intermetallic NiCu₅ (Amm2, No. 38), neutral copper-site vacancy (site 3 of 5), Ni-rich limit, 36-atom supercell by DFT-PBEsol => formation energy 1.21 eV
La2Rh4GaSn3 (P-4m2), neutral Ga-on-La antisite, 30-atom cell by r2SCAN+SOC => density of states within about 0.4 eV of the Fermi level 0.542 states/eV per atom